r2SCAN+U shifted to the HSE06 gap predicts that KUCl5 (space group C2/c) has a refractive index n (λ → ∞) of 1.65, a clamped-ion dielectric permittivity ε(∞) of 2.72, a refractive index n (λ = 589 nm) of 1.68, a birefringence Δn at long wavelengths of 0.060, a birefringence at a wavelength of 589 nm of 0.066 and an Abbe number Vd of 32.